Simulation summary

V_O–H complex near the a-Al2O3/bixbyite In2O3(001) interface, 0.1 Å deep in a-Al2O3, measured from interface 1 / HISS (remark: one site in one model; shallow levels aren't counted; the passivant doesn't stay bonded at the defect) / lowest-energy charge state when the Fermi level lies at the valence band edge of bixbyite In2O3 3 e / stable charge state with the Fermi level at the conduction band minimum of bixbyite In2O3 1 e